* Ti₄GaC₂ (titanium gallium carbide) (Cmcm, No. 63), neutral Ga vacancy, 42-atom supercell: GGA-PBEsol density of states within about 0.4 eV of the Fermi level 0.601 states/eV per atom
* Nb3CrAl2C2 (P3m1): HSE06 density of states within about 0.4 eV of the Fermi level 0.296 states/eV per atom
* intermetallic TiNb₃Al₈ (Cm, No. 8): r²SCAN density of states within about 0.4 eV of the Fermi level 0.408 states/eV per atom, energy of mixing from TiAl2 and NbAl2 in the Cmmm structure -2.436 meV/atom
* Y₂RhSi₃ (yttrium rhodium silicide) (P6₃/mmc, No. 194): GGA-PBEsol density of states within about 0.4 eV of the Fermi level 0.312 states/eV per atom
* Mo12PtAg2Al (P2/m), neutral Mo-on-Ag antisite (site 1 of 2), 32-atom cell: r²SCAN density of states within about 0.4 eV of the Fermi level 0.681 states/eV per atom
* BaFeRhAs₂ (barium iron rhodium arsenide) (I4̄m2, No. 119), neutral Fe vacancy, 25-atom supercell: MS-B86bl density of states within about 0.4 eV of the Fermi level 0.540 states/eV per atom
* intermetallic PdAl₂ (Fm3̄m, No. 225), substitutional Pt impurity at the Al site, 1 in every 32 substituted: MS-PBEl (remark: doubtful) density of states within about 0.4 eV of the Fermi level 0.368 states/eV per atom
* CoPt₃Se₆ (cobalt platinum selenide) (R3̄, No. 148): GGA-PBEsol density of states within about 0.4 eV of the Fermi level 0.488 states/eV per atom, shear modulus (Hill average) 24.99 GPa, Young's modulus (Hill average) 66.03 GPa, elastic constant C11 144.4 GPa, elastic constant C12 67.04 GPa, elastic constant C13 44.75 GPa
* Ca4Al2N (I41/amd): OFR2 density of states within about 0.4 eV of the Fermi level 0.361 states/eV per atom
* YbCuBi (Cmc21), Zn substituting for Cu, 1 in 8: HSE06 (remark: doubtful) density of states within about 0.4 eV of the Fermi level 0.167 states/eV per atom
* SrLa₂P (strontium lanthanum phosphide) (Cm, No. 8), neutral Sr vacancy, 36-atom supercell: HSE06 density of states within about 0.4 eV of the Fermi level 1.005 states/eV per atom
* SnGe3Si9C (Cm): HSE06 density of states within about 0.4 eV of the Fermi level 0.051 states/eV per atom, energy of mixing from Ge4Si9C and Sn4Si9C in the Cm structure 12.44 meV/atom